Simulation summary

Sc3ZrO6 [P21/m]; r2SCAN; formation energy from the elements -3.69 eV per atom
CuIn5 [I4/mcm], Au substituting for Cu, 1 in 4; HSEsol; average DOS within approximately ±0.4 eV of the Fermi level 0.327 states/eV per atom